First-principles data

α-Al2O3 (R-3c), interstitial Fe, neutral, 2 unpaired electrons
functional: DFT-HSE06
Fe-O bond length (6 nearest O atoms): 2.12 Å
harmonic iron–oxygen stretch constant for the 6 closest oxygen atoms: 6.3 eV/Å²
Fe-Al bond length (2 nearest Al atoms): 2.12 Å
harmonic iron–aluminum stretch constant for the 2 closest aluminum atoms: 12.0 eV/Å²